Calculated properties

Rh<sub>2</sub>Pt<sub>7</sub> in #162 was studied in PBEsol+DMFT, where its largest lasting moment of a d shell in the paramagnet equals 0.258 μB, its largest instantaneous moment of a d shell equals 1.306 μB and its mass enhancement of the quasiparticles equals 1.091. NiAl<sub>2</sub> in #12 (+1.5% biaxial strain in the (100) plane) was studied in PET-MAD-S 1.6 (machine-learned potential), where its volume equals 14 Å³/atom. Within DFT-r2SCAN, Ta<sub>8</sub>Nb<sub>2</sub>Pd in #12 (-1.6% uniaxial strain along [010]) is found to have a density of states within about 0.4 eV of the Fermi level of 0.914 states/eV per atom, an energy relative to the unstrained cell of 2.388 meV/atom and a uniaxial stress, positive in tension of -2.680 GPa. Within DFT-r2SCAN, BeHgZn2Se4 in R3m (+1% uniaxial strain along [0001]) is found to have a hole mass (harmonic mean over directions) of 0.310 m_e, an energy relative to the unstrained cell of 0.764 meV/atom and a uniaxial stress, positive in tension of 1.097 GPa. Within v2-sregTM, FeCu2Ga in Fm-3m (at 6 GPa) is found to have a density of states within about 0.2 eV of the Fermi level of 0.795 states/eV per atom, a mean Fermi velocity of 3.766 10⁵ m/s, a spin polarisation near the Fermi level of -63.64 % and a largest spin moment on one atom of 2.715 μB. Ni<sub>3</sub>S in #12 (at 5 GPa) was studied in DFT-r2SCAN, where its lattice constant a equals 7.843 Å, its lattice constant b equals 3.465 Å, its lattice constant c equals 6.863 Å, its density equals 7.616 g/cm³, its mean distance to the nearest neighbour equals 2.184 Å and its shortest distance from Ni to its first shell of neighbours equals 2.156 Å. Within DFT-r2SCAN, BaSr3Hf4O12 in Amm2 is found to have a volume of 14 Å³/atom. CrTi5HfN7 in R3m was studied in PBEsol+DMFT, where its calculated band gap equals 0.0 eV. FePt<sub>6</sub>Ni in #123 (-1% biaxial strain in the (001) plane) was studied in WC (remark: doubtful), where its spin polarisation near the Fermi level equals -22.56 %. Within EAM (force field), TiPdAl in #194 is found to have an elastic constant C44 of 12.93 GPa, a Poisson's ratio (Hill average) of 0.372, a longitudinal speed of sound in a polycrystal of 4.638 km/s, a transverse speed of sound in a polycrystal of 2.091 km/s and an elastic Debye temperature of 273.1 K. Within SevenNet-0 (machine-learned potential), FeAg<sub>3</sub>F<sub>7</sub> in #65 is found to have a volume of 15 Å³/atom. Within DFT-r2SCAN, MgY<sub>2</sub> in #139 is found to have a volume of 30 Å³/atom. InGa3BP5 in R3m was studied in DFT-PBEsol, where its lowest optical phonon at the zone centre (negative if imaginary) equals 47.80 cm⁻¹. Within r2SCAN+SOC, Ti<sub>3</sub>GeO in #221 (on the lattice of Ti3PbO) is found to have a density of states within about 0.2 eV of the Fermi level of 0.708 states/eV per atom, a largest spin moment on one atom of 1.005 μB and a largest orbital moment on one atom, in size of 0.011 μB. B2S2O9 in C2 (+0.5% biaxial strain in the (001) plane) was studied in HSE06+D3, where its calculated smallest direct gap equals 9.496 eV, its hole mass (harmonic mean over directions) equals 2.643 m_e, its energy relative to the unstrained cell equals 0.161 meV/atom and its mean in-plane stress, positive in tension equals 0.865 GPa. Within DFT-r2SCAN, MgGa<sub>2</sub>Te<sub>4</sub> in #97 is found to have a median energy of the optical transitions of 3.242 eV. Within rVV10, C<sub>10</sub>H<sub>10</sub>Br<sub>4</sub>N<sub>2</sub>Pt in #12 (+3% shear strain between [001] and [010]) is found to have a calculated smallest direct gap of 0.622 eV. MgIrAgIn in P42/mmc was studied in MACE-MPA-0 (machine-learned potential), where its energy relative to the F-43m order equals 10.91 meV/atom. Within r2SCAN-L, AlB3N2P2 in Pmm2 is found to have a volume of 12 Å³/atom. Within DFT (LDA), RhSi<sub>2</sub> in #225 (on the lattice of RhGe2) is found to have a density of states within about 0.2 eV of the Fermi level of 0.388 states/eV per atom and a mean Fermi velocity of 7.377 10⁵ m/s. TlMnF<sub>6</sub> in #148 was studied in SevenNet-0 (machine-learned potential) (remark: without LO-TO splitting), where its highest zone-center phonon equals 435 cm-1. Measurements on Ga2O3 (C2/m) find a formation enthalpy of -1089.8 kJ/mol, or -2.259 eV/atom (298 K). alpha-Ga<sub>2</sub>O<sub>3</sub> was studied in DFT (LDA), where its formation energy equals -2.1 eV/atom. Fe<sub>5</sub>Pt<sub>4</sub>Ni in #47 (+3.6% biaxial strain in the (001) plane, other dimensions held) was studied in DFT-HSE06, where its calculated band gap equals 0.0 eV. Within MACE-MPA-0 (machine-learned potential), Pd<sub>4</sub>AuAgSn<sub>4</sub> in #6 is found to have a formation energy of -0.4 eV/atom. Within DFT-HSE06, ordered Hg<sub>0.5</sub>Zn<sub>0.5</sub>Se in #8 (+1.5% uniaxial strain along [11-20]) is found to have a volume of 26 Å³/atom. Within DFT-r2SCAN, HfW<sub>2</sub>Se<sub>4</sub>Te<sub>2</sub> in #156 is found to have a calculated band gap of 0.0 eV. Within HISS, Sr2HgPBi in P21/m is found to have a calculated band gap of 0.4 eV. Within DFT-HSE06, Sc<sub>5</sub>Hf<sub>3</sub>C<sub>8</sub> in #166 (on the lattice of Sc5Hf3N8) is found to have a density of states within about 0.4 eV of the Fermi level of 0.412 states/eV per atom. Al<sub>4</sub>NP<sub>2</sub>As in #156 (at 7.5 GPa) was studied in DFT (LDA) (remark: doubtful: the gap is so narrow that the bands may be crossed or inverted), where its calculated smallest direct gap equals 0.029 eV. Within DFT-r2SCAN, Co<sub>5</sub>Fe in #65 (on the lattice of Cu5Fe) is found to have a density of states within about 0.2 eV of the Fermi level of 0.613 states/eV per atom, a spin polarisation near the Fermi level of -56.51 % and a largest spin moment on one atom of 3.041 μB. PbSn<sub>2</sub>Mg<sub>2</sub>Te<sub>5</sub> in #107 (+2% uniaxial strain along [110]) was studied in MACE-MPA-0 (machine-learned potential), where its energy relative to the unstrained cell equals 2.916 meV/atom and its uniaxial stress, positive in tension equals 1.454 GPa. Cd<sub>4</sub>In<sub>2</sub>AsPN<sub>8</sub> in #6 (on the lattice of Zn4In2AsPN8) was studied in DFT-r2SCAN (remark: doubtful), where its hole mass (harmonic mean over directions) equals 1.200 m_e.